DFT results

Within MS1, a Si dopant on a P site in a sheet of RhPCl$_2$ (site fraction 1/9) (remark: doubtful: it includes the strain energy of another functional's geometry) is found to have a substitutional energy of 1.27 eV. An Al dopant on a Zn site in Zn$_2$Au$_2$LaBa (P$\bar{3}$m1, no. 164) (site fraction 1/8) was studied in PET-MAD-S 1.6 (machine-learned potential), where its substitutional energy equals -0.18 eV. A Mg dopant on a Ti site in Al$_2$Ta$_5$TiC$_4$ (P3m1, no. 156) (site fraction 1/4) was studied in r2SCAN+SOC (remark: doubtful: it includes the strain energy of another functional's geometry), where its substitutional energy equals 2.34 eV. A Nb dopant on a vanadium site (site 2 of 2) in V$_2$Ta$_2$SrO$_{11}$ (Cm, no. 8) (site fraction 1/4) was studied in r2SCAN+D3(BJ)-ATM, where its substitutional energy equals -0.53 eV. An Au dopant on a Ni site (14-fold site) in Ni$_2$Ge (P6$_3$/mmc, no. 194) (site fraction 1/24) was studied in DFT-HSE06, where its substitutional energy equals 0.98 eV. A Cu dopant on an Ag site (14-fold site) in Sn$_2$Ag$_6$Sr (P4/mmm, no. 123) (site fraction 1/24) was studied in PET-OMAD-S (machine-learned potential), where its substitutional energy equals 0.23 eV. A Ge dopant on a Ta site in trirutile Ta$_2$MgO$_6$ (site fraction 1/8) was studied in PET-OMat-S (machine-learned potential), where its substitutional energy equals 6.29 eV. A Mn dopant on a Fe site (site 4 of 4) in Fe$_8$Mo$_3$Nb (P3m1, no. 156) (site fraction 1/24) was studied in DFT-PBEsol (remark: doubtful), where its substitutional energy equals -0.10 eV. Within mBEEF, a Bi dopant on a Se site in TiHf$_2$S$_4$Se$_2$ (P$\bar{3}$m1, no. 164) (site fraction 1/8) (remark: doubtful: it includes the strain energy of another functional's geometry) is found to have a substitutional energy of 2.62 eV. Within N12, a Zr dopant on a Ti site (next to 2 Ge, 2 Mo, 3 Si and 4 Ti) in Mo$_5$Ti$_5$Ge$_3$Si$_3$ (Cm, no. 8) (site fraction 1/10) (remark: doubtful: it includes the strain energy of another functional's geometry) is found to have a substitutional energy of 0.10 eV. Within DFT-HSE06, an Au dopant on a Ni site (6-fold site) in AlNiHf (P$\bar{6}$2m, no. 189) (site fraction 1/9) (remark: doubtful: it includes the strain energy of another functional's geometry) is found to have a substitutional energy of 0.87 eV. A Zn dopant on an In site (site 1 of 3) in In$_6$Co (P4/mmm, no. 123) (site fraction 1/24) was studied in DFT-r2SCAN, where its substitutional energy equals 0.26 eV. A S dopant on a Se site in Al$_2$HgSeTe$_3$ (P1, no. 1) (site fraction 1/5) was studied in DFT-r2SCAN, where its substitutional energy equals -0.23 eV. Within r2SCAN+rVV10, Cu substituting for Co in Mg2RuCoSb2 (C2/c) (1 in 4) (remark: doubtful: it includes the strain energy of another functional's geometry) is found to have a substitutional energy of 0.08 eV. Within DFT-r2SCAN, an Al dopant on a Sn site in SnAg$_3$La$_4$ (I4/mmm, no. 139) (site fraction 1/4) is found to have a substitutional energy of 1.07 eV. Mg substituting for Bi (site 1 of 2) in rhombohedral BaBiO3 (R-3) (1 in 6) was studied in DFT-r2SCAN, where its substitutional energy equals -2.92 eV. Within DFT-PBEsol, a Mo dopant on an In site in B2 InPd (site fraction 1/16) is found to have a substitutional energy of 2.47 eV. An Au dopant on a Si site in Ir$_2$Si (Pnma, no. 62) (site fraction 1/8) was studied in r2SCAN+rVV10, where its substitutional energy equals 3.91 eV. An Y dopant on a Hf site in half-Heusler RhHfAs (site fraction 1/8) was studied in DFT-r2SCAN, where its substitutional energy equals 0.17 eV. A Lu dopant on a Ti site in SnTi$_3$ (Pm$\bar{3}$m, no. 221) (site fraction 1/24) was studied in r2SCAN+SOC, where its substitutional energy equals 0.38 eV. Within DFT-PBEsol, an As dopant on a Se site (site 4 of 8) in AlGa$_3$Cu$_4$Se$_8$ (P1, no. 1) (site fraction 1/16) is found to have a substitutional energy of 1.16 eV. Within r2SCAN+SOC, a La dopant on a Sc site in Sc$_2$PBi (R$\bar{3}$m, no. 166) (site fraction 1/14) is found to have a substitutional energy of 0.02 eV. Within DFT-r2SCAN, a Sb dopant on a Ge site in Al$_2$Cu$_9$Ge (P4/mmm, no. 123) (site fraction 1/4) is found to have a substitutional energy of 0.57 eV. A Rh dopant on a Si site in cubic CaSiO$_3$ perovskite (site fraction 1/8) was studied in r2SCAN+D3(BJ)-ATM, where its substitutional energy equals 7.97 eV.